| Crystal | Space group | System | Functional | Remark | Result | experiment |
|---|---|---|---|---|---|---|
| Bi3OsO7 | P21 | - | HSE06 hybrid DFT | - | calculated bandgap 1.6 eV | - |
| trigonal NaCaYTe$_3$ | P3m1, trigonal | - | r2SCAN meta-GGA | - | bulk modulus B 31 GPa | - |
| orthorhombic FeScTaO$_5$ | Cmc2$_1$, orthorhombic | - | r2SCAN+U | - | atomic volume 13 Å^3/atom | - |
| cubic Cs$_2$MnSnCl$_6$ | Fm-3m, cubic | - | HSE06 hybrid DFT | - | magnetic moment per atom 0.0 μB/atom | - |
| triclinic NiGa$_3$O$_3$ | P1, triclinic | - | r2SCAN meta-GGA | - | magnetic moment per atom 0.0 μB/atom | - |
| tetragonal SrRhAl | I4/mmm, tetragonal | - | r2SCAN meta-GGA | - | mass per unit volume 4.47 g/cm3; energy above the lowest-energy combination of other phases 35 meV per atom; cohesive energy of the solid 4.35 eV atom⁻¹; D(E$_F$) 0.39 per eV per atom | - |
| trigonal VCoP$_2$ | P-3m1, trigonal | - | r2SCAN meta-GGA | - | bulk modulus B 140 GPa | - |
| trigonal niobium hemicarbide (Nb$_2$C) | P-3m1, trigonal | spin polarization neglected | r2SCAN meta-GGA | - | enthalpy of formation -0.6 eV atom⁻¹ | Nb2C (β): formation enthalpy = -195 kJ/mol (298.15 K) |
| orthorhombic ScNb$_2$N$_3$ | Fddd, orthorhombic | spin polarization neglected | r2SCAN meta-GGA | - | mass per unit volume 6.96 g/cm3; cohesive energy of the solid 6.76 eV atom⁻¹; D(E$_F$) 0.339 per eV per atom | - |
| tetragonal InZrN | P4/nmm, tetragonal | - | r2SCAN meta-GGA | - | atomic volume 17 Å^3/atom | - |
| monoclinic La$_2$Ni$_2$Se$_5$ | P2$_1$/m, monoclinic | - | r2SCAN+rVV10 | - | mass per unit volume 6.64 g/cm3; cohesive energy of the solid 4.93 eV atom⁻¹; D(E$_F$) 0.137 per eV per atom | - |
| monoclinic Ca$_2$Pd(PO$_4$)$_2$ | C2/m, monoclinic | - | HSE06 hybrid DFT | - | calculated bandgap 3.7 eV | - |
| monoclinic V$_5$O$_{12}$ | P2$_1$/c, monoclinic | - | r2SCAN+U | - | bulk modulus B 48 GPa | - |
| stannite-type CuZn$_2$InS$_4$ | - | - | r2SCAN meta-GGA | - | mass per unit volume 4.46 g/cm3; energy above the lowest-energy combination of other phases 5 meV per atom; cohesive energy of the solid 3.44 eV atom⁻¹ | - |
| BiNbO3 | P21 | - | r2SCAN+rVV10 | - | enthalpy of formation -2.3 eV atom⁻¹ | - |
| Fe5O8 | P43212 | - | HSE06 hybrid DFT | the magnetic order is undecided | max. atomic moment 3.89 μB; magnetization 0.32 T; ferromagnetic stabilization energy relative to the lowest competing magnetic order -246 meV per magnetic atom | - |